Calculated properties

Ba8SbP3Br4 (R-3m)
functional: r²SCAN+rVV10
energy of formation: -1.82 eV/atom

C6H6LaNO8S (P-1)
functional: r²SCAN+rVV10
shear modulus: 17.7 GPa
Young's modulus: 46.2 GPa
Poisson ratio: 0.30
density: 2.67 g/cm³
hydrostatic bulk modulus: 36.3 GPa
universal anisotropy index: 3.7

Zr2Co5AlB2 (P4/mbm)
functional: r2SCAN
volume: 11.5 Å³/atom

HfWMn2 (Fm-3m)
functional: r2SCAN
mean Bader charge (Hf): 1.38 e
mean Bader charge (W): -0.32 e
mean Bader charge (Mn): -0.53 e

Rb4PoSe (P4/mmm)
functional: r²SCAN+rVV10
calculated least direct gap with spin-orbit coupling: 1.33 eV

CaAu4Al8Si (P4mm)
functional: r2SCAN
colour CIELAB (L*): 65
colour CIELAB (a*): 3
colour CIELAB (b*): -17
colour CIELAB (C*): 17

Ag2GeTe3 (Cmc21)
functional: r²SCAN+rVV10 shifted to the HSE06 gap
refractive index at long wavelengths: 3.49
electronic permittivity: 12.2
refractive index at 589 nm: 3.27
birefringence at long wavelengths: 0.241
birefringence at 589 nm: 0.478
onset of direct absorption at 1 per μm: 0.74 eV

Ac2NpN2Te2 (C2/m)
functional: r²SCAN+rVV10
electron density of states mass: 0.42 m_e
effective density of conduction states at 300 K: 6.9e+18 per cm³
distance to the next conduction band of its spin: 0.50 eV
hole mass: 0.77 m_e
hole density of states mass: 2.8 m_e
effective density of valence states at 300 K: 1.2e+20 per cm³